| Compound | Symmetry | Case | Theory | Remark | E_vac − E_VBM [eV] |
|---|---|---|---|---|---|
| TeOF2 | P21 | (001) surface, ending in F over Te, from the bulk band edges | r²SCAN | - | 8.04 |
| Ag1 Cr4 Ga1 S8 (110) | F-43m, cubic | S (out of CrS) termination above Cr (out of CrS), S, AgGaCr₂S₄, S and CrS, from the bulk band edges | r²SCAN | - | 5.94 |
| monoclinic InSe | C2/m | (001) surface, ending in Se over In, from the bulk band edges | HSE | - | 5.65 |
| As1 Br3 Ca3 (110) | Pm-3m, cubic | a half-occupied layer of Ca₂Br₂ termination above CaAsBr, from the bulk band edges | r2SCAN+rVV10 | - | 3.51 |
| orthorhombic samarium cobaltate (010) | - | a half-occupied layer of Co termination above O, from the bulk band edges | HSE | 4f levels left out | 6.98 |
| Ba3 Cu2 O5 (112) | Immm, orthorhombic | Cu termination above O, from the bulk band edges | HSE | - | 5.15 |
| strontium thioaluminate (023) | Cccm, orthorhombic | AlS termination above S, from the bulk band edges | HSE | - | 6.95 |
| H6 Mg1 Sr2 (01-11) | P-3m1, trigonal | 2 H termination above H, from the bulk band edges | HSE | - | 5.37 |